a study of an altermagnet's splitting in HSE06 (with r2SCAN's k-mesh correction) run on CuFe2Ge2N5 [C2] (remark: from a coarse k-mesh) finished: HSE06 mean altermagnetic band splitting = 0.047 eV
a test of r2SCAN+rVV10's magnetic order (no splitting calculated) run on K2AgHgCl6 [P21/c, #14] finished: HSE06 mean altermagnetic band splitting = 0.000 eV
a study of an altermagnet's splitting in HSE06 (with r2SCAN's k-mesh correction) run on RbMn2PTe [I4mm, #107] finished: HSE06 mean altermagnetic band splitting = 0.349 eV
a test of r2SCAN+rVV10's magnetic order (no splitting calculated) run on MnWCl7 [C2/m, #12] finished: HSE06 mean altermagnetic band splitting = 0.000 eV